Simulation summary

With detailed balance with unit sticking on rev-vdW-DF2, we obtain for C6H6 adsorbed on Ru(10-11) (remark: this method missed its lab check on binding energies) a log10(k_des/s⁻¹) at 200 °C of -11.5, a log10(k_des/s⁻¹) at 300 °C of -6.5 and a log10(k_des/s⁻¹) at 400 °C of -3.0.

Calculations on gaseous Mo(CO)4(SMe2) (name: tetracarbonyl(dimethyl sulfide)molybdenum) with binary-encounter-Bethe (BEB) theory on Hartree-Fock orbitals with an ωB97M-V threshold (remark: not checked against measurements; Hartree-Fock's electronic state may differ from DFT's) yield a Maxwellian electron-impact ionization rate coefficient at Te = 2 eV of 1.3e-15 m³/s, a Maxwellian electron-impact ionization rate coefficient at Te = 3 eV of 7e-15 m³/s, a Maxwellian electron-impact ionization rate coefficient at Te = 5 eV of 3.5e-14 m³/s and a Maxwellian electron-impact ionization rate coefficient at Te = 10 eV of 1.7e-13 m³/s.

Calculations on Ca5Pb3 in P63/mcm (r2SCAN structure) with LAK + Boltzmann transport with a constant relaxation time (remark: the same calculation in r2SCAN missed its lab check on Hall coefficients for a constant mean free path; so anisotropic that a polycrystal's value can lie far from the mean) yield an ordinary Hall coefficient for B ∥ a and ωcτ ≪ 1 at 295 K (RH < 0 for electrons) of -2.75 ×10⁻¹⁰ m³/C, a 295 K low-field ordinary Hall coefficient (B along c, electrons negative, holes positive) of -23.9 ×10⁻¹⁰ m³/C and a direction-averaged ordinary low-field Hall coefficient RH at 295 K (negative for electrons) of -9.81 ×10⁻¹⁰ m³/C.

With DFT (r2SCAN), we obtain for an O atom (bonded to 1 In, 1 Ga and 1 Zn; 3.22 Å from the defect) at interstitial H (charge +1; as a hydroxyl; nearest metals Zn at 2.4 Å, Ga at 2.5 Å, In at 2.8 Å, In at 2.9 Å and Zn at 2.9 Å) in non-crystalline InGaZnO₄ (remark: not checked against measurements; a learned potential made the glass; includes a lasting rearrangement of the glass; without the cell's charged background, about 0.2 eV higher per unit of positive charge; with the core hole its sign may differ) an initial-state oxygen 1s core-electron binding energy minus its mean value in the film without defects of 0.03 eV and an initial-state O 1s core-level shift (CLS) from the same atom's binding energy in the pristine structure of 0.15 eV.

Calculations on the S–Cu pair (neutral atoms, isolated) (lowest-energy state found, μ > 0 for Cu(δ+) polarity) with scalar-relativistic r2SCAN yield a dipole moment with the atoms 1.8 Å apart of 3.49 D.

With rev-vdW-DF2, we obtain for Al(CH₃CH(CH₂)CH₃)3Cl* → Al(CH₃CH(CH₂)CH₃)2Cl* + CH₃CH(CH₂)CH₃* on the Al-terminated Al₃Ta(110) surface (remark: this method puts whole depositions too far uphill; a pose with a barely broken bond is lower) a reaction energy with each species adsorbed separately of -0.51 eV.

Calculations on the gas-phase reaction Al(N(CH3)2)2(hfac) → Al(N(CH3)2)2 + hfac (hfac: hexafluoroacetylacetonate) with optB88-vdW//PBE0-D3(BJ) (remark: not checked against measurements) yield an enthalpy change for the reaction at 298 K of 555.2 kJ mol⁻¹.

Calculations on the aqueous equilibrium [TiCl2(H2O)4]²⁺ + Cl⁻ ⇌ [TiCl3(H2O)3]⁺ + H2O with DLPNO-CCSD(T)/CBS//B3LYP-D4 plus ωB97M-V/SMD solvation with no outer waters (remark: the same calculation in ωB97M-V/SMD missed its lab check; the method's mean absolute error on like measurements is 9.5 log units) yield a base-10 logarithm of the binding constant K at 25 °C of 17.1.

With r2SCAN+rVV10, we obtain for Si(110):H (one H per top Si atom) after 0.8 nm⁻² of the H is displaced by Br (1.25 nm² slab cell) (remark: from a provisional projection) a mean Br-Si ICOHP for added Br bonded to 1 Si of -5.91 eV and an average Br–Si ICOBI of added Br atoms coordinated to 1 Si of 0.87.

Calculations on acetone adsorbed on bare Ge(100), with buckled dimers (p(2×2)) (molecular adsorption, coverage 0.78 nm⁻²) with r2SCAN+rVV10 (remark: this method missed its lab check) yield a ΔE_ads (negative means binding) of -1.06 eV.

Calculations on the gas-phase reaction Ge(OiPr)4 + NH3 → Ge(NH2)(OiPr)3 + iPrOH with ωB97M(2)//PBE0-D3(BJ) (remark: not checked against measurements; the barrier from the reactants' complex may be much higher) yield a Δ‡H (one step, 298 K, from separated reactants) of 77.8 kJ mol⁻¹.

With HSE06 on r2SCAN geometries, we obtain for a Ga atom (bonded to 4 O at 1.83 to 1.87 Å) in a-InGaZnO (In:Ga:Zn = 1:1:2) (defect-free quenched configuration #6) (remark: such values missed their lab check; a learned potential made the glass) a gallium-71 quadrupolar coupling C_Q of -15.6 MHz.